DFT results

formula  method  volume [Å³ per atom]
double perovskite Cs2TlAgBr6  vdW-DF2  38.6